Calculated properties

bare β-Si3N4(10-10), surface N atom (bonded to 4 Si; 1.9 Å below the adsorbate-free surface's top heavy atom; one of 2 alike) beside reacted AlCl3 (split into AlCl (on N) and 2 × Cl (on Si)), coverage 0.76 per nm² by r²SCAN ΔSCF on r²SCAN+rVV10 geometries (remark: its lab check passed, but had no case like this; other products may be lower) → N 1s BE (vs. E_vac of the adsorbate-free surface, one-point calibration to experiment) 403.90 eV, ΔBE(N 1s) vs. the substrate peak 0.39 eV, initial-state contribution to the N 1s core-level shift relative to the substrate peak 0.81 eV, N 1s core-level shift from the substrate line (final-state part only) -0.42 eV